First-principles data

crystal & space group & theory & remark & energy of mixing from InAl3SbAs3 and InGa3SbAs3 in the Pmm2 structure [meV/atom] \\
\hline
InAlGa2SbAs3 & Pmm2 & PET-OMat-S (machine-learned potential) & - & 7.449 \\
Al1 As6 Ga5 In2 Sb2 & Fmm2 & LDA & doubtful: it includes the strain energy of another functional's geometry & 6.227 \\